DFT results

HfZrOsCo (F-43m); DFT-PBEsol; formation energy from the elements: -0.46 eV/atom
Cu3Ga (Fm-3m); OFR2; formation energy from the elements: -0.08 eV/atom
Hf₂ZrS₄Te₂ (P3m1); r²SCAN+D3(BJ); formation energy from the elements: -1.58 eV/atom
HgZn4SeTe4 (Cm); vdW-DF-cx (remark: doubtful: it includes the strain energy of another functional's geometry); formation energy from the elements: -0.31 eV/atom
Fe₂MnNi₄ (Imm2); DFT-HSE06 (remark: doubtful: it includes the strain energy of another functional's geometry); formation energy from the elements: 0.06 eV/atom
Ag₂Cu₄Ni₃Sn₃ (P3m1); BLYP (remark: doubtful: it includes the strain energy of another functional's geometry); formation energy from the elements: 0.24 eV/atom
HfZrVN₂ (Cm); MACE-MPA-0 (machine-learned potential); formation energy from the elements: -1.36 eV/atom
MgPb₂S₂Se (I4mm); vdW-DF3-opt2; formation energy from the elements: -0.85 eV/atom
KAcCl4 (Fd-3m); MACE-MPA-0 (machine-learned potential); formation energy from the elements: -2.40 eV/atom
GeRuSi (Pnma); BEEF-vdW; formation energy from the elements: -0.22 eV/atom
Na₂LaBiSe₄ (P2/m); RPA@r²SCAN (remark: doubtful: it includes the strain energy of another functional's geometry); formation energy from the elements: -1.39 eV/atom
LaLuGeN₂O₂ (P3m1); MS-PBEl; formation energy from the elements: -1.67 eV/atom